Simulation summary

r²SCAN+D4 predicts that ZrCl4 (Imma) has a chain–chain binding energy E_bind of 82 meV/Å.